Computed values

Crystal & Space group & Case & Theory & Remark & Result \\
\hline
C$_{4}$H$_{6}$N$_{4}$O$_{3}$S$_{2}$ & P$\bar{1}$, No. 2 & biaxial ε$_{∥}$ = -1%, (100) plane & DFT (LDA) & doubtful & hole effective mass (harmonic mean over directions) 5.588 m_0 \\
SrSnN$_{2}$O$_{8}$ & C2/m, No. 12 & - & SOGGA11-X & - & theoretical energy gap 7.02 eV \\
ordered Hf$_{0.75}$Zr$_{0.25}$Sb$_{0.5}$As$_{0.5}$ & P$\bar{3}$m1, No. 164 & biaxial ε$_{∥}$ = +3%, (10$\bar{1}$0) plane & DFT-PBEsol & - & average volume per atom 21.9 Å^3/atom \\
TiNbC & P-3m1 & P-3m1 order with 25% unlike pairs & HISS & - & theoretical energy gap 0.00 eV \\